Calculated properties

ZrAu2 in I4/mmm | r2SCANh | m_spin(Zr) 0.28 μ_B